Computed values

crystal; space group; system; functional; remark; result
monoclinic HfO2; P21/c, #14; chromium substituting for hafnium, charge -1, spin 3/2, about C1 symmetry, nucleus: O with 1 Cr at 2.04 Å and 2 Hf at 2.05 to 2.12 Å, 2.04 Å from the atom with the most spin; r2SCAN on HSE06 geometries; in a test radical the isotropic part was over 25% off the all-electron value; "Fermi contact hyperfine coupling a_iso of ¹⁷O 1.71 MHz; A_dip(¹⁷O) (A∥ = A_iso + 2A_dip) 1.17 MHz"
InGaZnO4; P2/m; Al on Ga's site next to Zn on Ga's site, Ga and Zn ordered in rows, charge 0, spin 1/2, about Cs symmetry, nucleus: O with 1 Al at 1.84 Å and 2 Zn at 2.09 to 2.10 Å, with the most spin; PBEsol on HSE06 geometries; -; "Fermi contact hyperfine coupling a_iso of ¹⁷O -20.5 MHz; A_dip(¹⁷O) (A∥ = A_iso + 2A_dip) -64.3 MHz; oxygen-17 quadrupole coupling constant (QCC) -4.84 MHz; ∫(ρ↑ − ρ↓) dV over the atom's Voronoi cell 0.425 electrons"
alpha-quartz SiO2; -; vacancy on the oxygen sublattice neighboring a vacancy on the oxygen sublattice, charge +1, spin 1/2, about C1 symmetry, nucleus: O with 2 Si at 1.61 to 1.64 Å, 1.64 Å from the atom with the most spin, the higher in isotropic coupling's size of 2 such; r2SCAN on HSE06 geometries; "this charge is never the stable one; in a test radical the isotropic part was over 25% off the all-electron value"; "Fermi contact hyperfine coupling a_iso of ¹⁷O -59.1 MHz; A_dip(¹⁷O) (A∥ = A_iso + 2A_dip) -7.64 MHz"
α-Al2O3; R-3c; Mg on Al's site next to a vacancy of O, charge 0, spin 1/2, about C1 symmetry, nucleus: O with 4 Al at 1.88 to 1.96 Å, 4.2 Å from the atom with the most spin; PBEsol on HSE06 geometries; -; "Fermi contact hyperfine coupling a_iso of ¹⁷O -27.3 MHz; A_dip(¹⁷O) (A∥ = A_iso + 2A_dip) -4.79 MHz; oxygen-17 quadrupole coupling constant (QCC) 2.59 MHz; ∫(ρ↑ − ρ↓) dV over the atom's Voronoi cell 0.040 electrons"
HfSiO4; I41/amd; vacancy of Si, charge -2, spin 1, about C2 symmetry, nucleus: O with 2 Hf at 2.05 to 2.13 Å and 1 O at 2.22 Å, with the most spin, mean of 2 alike; DD-PBE0 on HSE06 geometries; this charge is never the stable one; "Fermi contact hyperfine coupling a_iso of ¹⁷O -33.2 MHz; A_dip(¹⁷O) (A∥ = A_iso + 2A_dip) -65.5 MHz; oxygen-17 quadrupole coupling constant (QCC) -14.8 MHz; ∫(ρ↑ − ρ↓) dV over the atom's Voronoi cell 0.875 electrons"
beta-Ga2O3; C2/m, #12; vacancy on the gallium sublattice, charge +2, spin 3/2, on the Ga site with 4 O at a mean 1.84 Å, about C1 symmetry, nucleus: O with 1 O at 1.31 Å, 6.47 Å from the atom with the most spin; DD-PBE0 on HSE06 geometries; "a lower, rearranged state exists; the state is in doubt; the ground state is unsure"; "Fermi contact hyperfine coupling a_iso of ¹⁷O -18.5 MHz; A_dip(¹⁷O) (A∥ = A_iso + 2A_dip) -35.6 MHz; oxygen-17 quadrupole coupling constant (QCC) 16.7 MHz; ∫(ρ↑ − ρ↓) dV over the atom's Voronoi cell 0.630 electrons"
sinoite (Si2N2O); -; vacancy on the nitrogen sublattice neighboring aluminum substituting for silicon, charge +1, spin 1/2, about C1 symmetry, nucleus: O with 2 Si at 1.59 to 1.67 Å, 3.65 Å from the atom with the most spin; DD-PBE0 on HSE06 geometries; "this charge is never the stable one; not fully relaxed"; "Fermi contact hyperfine coupling a_iso of ¹⁷O -43.0 MHz; A_dip(¹⁷O) (A∥ = A_iso + 2A_dip) -4.72 MHz; oxygen-17 quadrupole coupling constant (QCC) -5.69 MHz; ∫(ρ↑ − ρ↓) dV over the atom's Voronoi cell 0.036 electrons"
ZnO; -; nitrogen substituting for oxygen, charge +1, spin 1, about C1 symmetry, nucleus: O with 4 Zn at 1.96 to 1.99 Å, 3.15 Å from the atom with the most spin; HSE; this charge is never the stable one; "Fermi contact hyperfine coupling a_iso of ¹⁷O -2.94 MHz; A_dip(¹⁷O) (A∥ = A_iso + 2A_dip) -3.58 MHz; oxygen-17 quadrupole coupling constant (QCC) -0.81 MHz; asymmetry parameter η 0.36; ∫(ρ↑ − ρ↓) dV over the atom's Voronoi cell 0.038 electrons; net s-electron spin within the atom's projector augmented-wave sphere 0.001 electrons"
rutile GeO2; P42/mnm, #136; vacancy on the germanium sublattice, charge 0, spin 1, about Cs symmetry, nucleus: O with 3 Ge at 1.85 to 1.94 Å, 3.7 Å from the atom with the most spin, mean of 2 alike; DD-PBE0 on HSE06 geometries; "a lower, rearranged state exists; the state is in doubt; the ground state is unsure"; "Fermi contact hyperfine coupling a_iso of ¹⁷O -1.94 MHz; A_dip(¹⁷O) (A∥ = A_iso + 2A_dip) -1.32 MHz; oxygen-17 quadrupole coupling constant (QCC) 7.78 MHz; ∫(ρ↑ − ρ↓) dV over the atom's Voronoi cell 0.012 electrons"
c-In2O3; -; nitrogen substituting for oxygen, charge +3, spin 1, about C1 symmetry, nucleus: O with 4 In at 2.15 to 2.25 Å, 2.86 Å from the atom with the most spin; HSE; -; "Fermi contact hyperfine coupling a_iso of ¹⁷O -3.50 MHz; A_dip(¹⁷O) (A∥ = A_iso + 2A_dip) -2.20 MHz; oxygen-17 quadrupole coupling constant (QCC) -1.22 MHz; asymmetry parameter η 0.09; ∫(ρ↑ − ρ↓) dV over the atom's Voronoi cell 0.031 electrons; net s-electron spin within the atom's projector augmented-wave sphere 0.001 electrons"
HfZrO4; Pc, #7; carbon substituting for oxygen, polar orthorhombic phase, Hf and Zr in alternate (001) planes, charge +3, spin 1/2, on the O site with 2 Hf and 2 Zr at a mean 2.19 Å, about C1 symmetry, nucleus: O with 1 C at 1.38 Å, 2 Zr at 2.16 to 2.48 Å and 1 Hf at 2.29 Å, 1.38 Å from the atom with the most spin; r2SCAN on HSE06 geometries; in a test radical the isotropic part was over 25% off the all-electron value; "Fermi contact hyperfine coupling a_iso of ¹⁷O -18.1 MHz; A_dip(¹⁷O) (A∥ = A_iso + 2A_dip) -14.3 MHz"
4H-SiC; -; oxygen substituting for carbon neighboring oxygen substituting for carbon, 4H polytype, charge -1, spin 1/2, on the hexagonal site of C and the hexagonal site of C, about C1 symmetry, nucleus: O with 3 Si at 1.74 to 1.93 Å, part of the defect, 3.97 Å from the atom with the most spin; DD-PBE0 on HSE06 geometries; -; "Fermi contact hyperfine coupling a_iso of ¹⁷O -15.5 MHz; A_dip(¹⁷O) (A∥ = A_iso + 2A_dip) -0.49 MHz; oxygen-17 quadrupole coupling constant (QCC) 6.79 MHz; ∫(ρ↑ − ρ↓) dV over the atom's Voronoi cell 0.005 electrons"